Nb2NiAl3 in R-3m | HSE06 | density of states within about 0.4 eV of the Fermi energy 0.432 states/eV per atom | max. Γ phonon freq. (computed cell) 537.4 1/cm
W2InGaO8 in Imm2, at 1.5 GPa | PBEsol | density of states within about 0.4 eV of the Fermi energy 0.442 states/eV per atom
GaBiS in C2/m | rVV10 | density of states within about 0.4 eV of the Fermi energy 0.083 states/eV per atom | max. Γ phonon freq. (computed cell) 276.2 1/cm
WNi3MgZn in I4/mmm | r²SCAN | density of states within about 0.4 eV of the Fermi energy 0.519 states/eV per atom | max. Γ phonon freq. (computed cell) 339.3 1/cm | mixing energy relative to WNi3Zn2 and WNi3Mg2 in the P4/mmm structure -14.25 meV per atom
VMo2TaS8 in Pmm2, +4.5% shear strain between [010] and [100] | LDA | density of states within about 0.4 eV of the Fermi energy 0.533 states/eV per atom | total energy per atom referenced to zero strain 1.422 meV per atom | shear stress 0.534 GPa
LaY3Fe4C4 in I4mm | PBEsol | density of states within about 0.4 eV of the Fermi energy 0.856 states/eV per atom | arithmetic mean of the Voigt and Reuss shear moduli 51.52 GPa | Young's modulus E in the Hill approximation 131.2 GPa | C11 244.7 GPa | C12 23.95 GPa | C13 64.54 GPa
Ba2SrLa3Ca6 in I4mm, +3% biaxial strain in the (110) plane, other dimensions held | HISS | density of states within about 0.4 eV of the Fermi energy 1.202 states/eV per atom | total energy per atom referenced to zero strain 8.825 meV per atom | average of the two in-plane principal stresses (tension taken as positive) 0.935 GPa
Nb4Rh4Sn3Sb in P-43m, +1% biaxial strain in the (111) plane | PBEsol | density of states within about 0.4 eV of the Fermi energy 0.865 states/eV per atom | total energy per atom referenced to zero strain 3.095 meV per atom | average of the two in-plane principal stresses (tension taken as positive) 2.546 GPa
TiMnPt2 in I4/mmm | r²SCAN+rVV10 | density of states within about 0.4 eV of the Fermi energy 0.648 states/eV per atom | spin polarization near the Fermi level -41.99 % | highest spin magnetic moment among all atomic sites 3.947 μ_B
InBi (indium bismuthide) in P4/nmm | sX-LDA | density of states within about 0.4 eV of the Fermi energy 0.247 states/eV per atom
OsHI6 in C2/m, at 2 GPa | r²SCAN-L | density of states within about 0.4 eV of the Fermi energy 0.926 states/eV per atom
Mg3Pd6Ag2Au in C2/m, +1.6% biaxial strain in the (001) plane | HSE06 | density of states within about 0.4 eV of the Fermi energy 0.214 states/eV per atom | total energy per atom referenced to zero strain 5.675 meV per atom | average of the two in-plane principal stresses (tension taken as positive) 3.412 GPa
Sc2Nb2SnGe in Imma | r²SCAN+rVV10 | density of states within about 0.4 eV of the Fermi energy 0.731 states/eV per atom
HfV2C2 in Immm | LDA | density of states within about 0.4 eV of the Fermi energy 0.396 states/eV per atom
TiW3S5Te3 in P3m1 | rVV10 | density of states within about 0.4 eV of the Fermi energy 0.303 states/eV per atom | arithmetic mean of the Voigt and Reuss shear moduli 26.94 GPa | Young's modulus E in the Hill approximation 68.29 GPa | C11 143.5 GPa | C12 47.13 GPa | C13 13.83 GPa
Pd4Ag4AlGa in Cmmm | LDA | density of states within about 0.4 eV of the Fermi energy 0.274 states/eV per atom
BaHfSb2 in C2/m | r²SCAN+SOC | density of states within about 0.4 eV of the Fermi energy 0.206 states/eV per atom
LaZnCd in P63/mmc | WC | density of states within about 0.4 eV of the Fermi energy 0.884 states/eV per atom
ZrCo2Al in I4/mmm | HSE06 | density of states within about 0.4 eV of the Fermi energy 0.452 states/eV per atom | spin polarization near the Fermi level -27.28 % | highest spin magnetic moment among all atomic sites 1.771 μ_B
Sc2InP in C2/m | LDA | density of states within about 0.4 eV of the Fermi energy 0.559 states/eV per atom
Co2RuSi2 in Fmmm | LDA | density of states within about 0.4 eV of the Fermi energy 1.112 states/eV per atom
MgTi2O4 in Fd-3m | vdW-DF-C09 | density of states within about 0.4 eV of the Fermi energy 0.591 states/eV per atom
Cd3Y6Al2In in Immm | rev-vdW-DF2 | density of states within about 0.4 eV of the Fermi energy 0.689 states/eV per atom
ordered Sn0.2Ge0.7Si0.1 in Cm | LDA+SOC | density of states within about 0.4 eV of the Fermi energy 0.068 states/eV per atom
Pd5PtCu2 in I4/mmm | AM05 | density of states within about 0.4 eV of the Fermi energy 1.331 states/eV per atom
SrY2Al9 in R-3m, on the lattice of LaY2Al9 | LDA | density of states within about 0.4 eV of the Fermi energy 0.460 states/eV per atom
GeC (germanium carbide) in Ama2 | r²SCAN | density of states within about 0.4 eV of the Fermi energy 0.213 states/eV per atom | max. Γ phonon freq. (computed cell) 1377 1/cm
YMnRuGe2 in F222 | HSE12 | density of states within about 0.4 eV of the Fermi energy 0.272 states/eV per atom | spin polarization near the Fermi level -3.37 % | highest spin magnetic moment among all atomic sites 4.087 μ_B
Ti3Pb in Cmcm | r²SCAN | density of states within about 0.4 eV of the Fermi energy 1.125 states/eV per atom | max. Γ phonon freq. (computed cell) 272.1 1/cm
Pt2AgAu5 in I4/mmm | LDA | density of states within about 0.4 eV of the Fermi energy 0.438 states/eV per atom | mixing energy relative to PtAg3 and PtAu3 in the Pm-3m structure -18.17 meV per atom
Ca8AgAu3 in P422 | PBEsol (remark: doubtful) | density of states within about 0.4 eV of the Fermi energy 0.745 states/eV per atom
Nb3Ir in Pm-3n | revTPSS | density of states within about 0.4 eV of the Fermi energy 0.763 states/eV per atom